Computed values

r2SCAN meta-GGA run on RbTi₂N₃ [P-3m1, #164] finished: net magnetic moment μ = 0.00 μ_B/atom
r2SCAN meta-GGA run on Sr3BiBr3 [Pm-3m] finished: net magnetic moment μ = 0.00 μ_B/atom
r2SCAN+rVV10 run on TlBiF₄ [R-3m, #166] finished: net magnetic moment μ = 0.00 μ_B/atom
r2SCAN meta-GGA run on RbVB₂O₆ [Cc, #9] finished: net magnetic moment μ = 0.00 μ_B/atom
r2SCAN meta-GGA run on Lu₅Ir₂ [C2/c, #15] finished: net magnetic moment μ = 0.00 μ_B/atom
r2SCAN meta-GGA run on KBS2 [R-3c] finished: net magnetic moment μ = 0.00 μ_B/atom
r2SCAN+rVV10 run on Hg₃I [I4/mmm, #139] finished: net magnetic moment μ = 0.00 μ_B/atom
r2SCAN meta-GGA run on CsSrBi₆ [R-3m, #166] finished: net magnetic moment μ = 0.00 μ_B/atom
HSE06 hybrid DFT run on Rb₂CuTaS₄ [Fddd, #70] finished: net magnetic moment μ = 0.00 μ_B/atom
r2SCAN+rVV10 run on Cs2YInBr6 [P21/c] finished: net magnetic moment μ = 0.00 μ_B/atom
r2SCAN meta-GGA run on Tl₂BiInS₄ [Imma, #74] finished: net magnetic moment μ = 0.00 μ_B/atom
r2SCAN+rVV10 run on Na₇Au₃O₂ [I4/mmm, #139] finished: net magnetic moment μ = 0.00 μ_B/atom
r2SCAN meta-GGA run on Sc₂PdPt [Amm2, #38] finished: net magnetic moment μ = 0.00 μ_B/atom
r2SCAN meta-GGA run on r-TiAl₂ finished: net magnetic moment μ = 0.00 μ_B/atom
DFT (PBEsol) run on CaMgAl [Imma, #74] finished: net magnetic moment μ = 0.00 μ_B/atom
r2SCAN+D4 run on (NF₃)(BrF₅) [P2₁/m, #11] finished: net magnetic moment μ = 0.00 μ_B/atom
r2SCAN meta-GGA run on Li₄MgAl [Immm, #71] finished: net magnetic moment μ = 0.00 μ_B/atom
optB86b-vdW run on NaZnP [P4/nmm, #129] finished: net magnetic moment μ = 0.00 μ_B/atom
r2SCAN meta-GGA run on Zn₂BeWN₄ [Pc, #7] finished: net magnetic moment μ = 0.00 μ_B/atom
r2SCAN+rVV10 run on ZnBeBr₄ [I222, #23] finished: net magnetic moment μ = 0.00 μ_B/atom
r2SCAN+rVV10 run on KBa₄Bi₃O [I4/mcm, #140] finished: net magnetic moment μ = 0.00 μ_B/atom
DFT (PBEsol) run on CsAcO₂ [R3m, #160] finished: net magnetic moment μ = 0.00 μ_B/atom
r2SCAN meta-GGA run on Sr4NiAu [P21/m] finished: net magnetic moment μ = 0.00 μ_B/atom
optB86b-vdW run on MoReO₂Br₄ [Cm, #8] finished: net magnetic moment μ = 0.00 μ_B/atom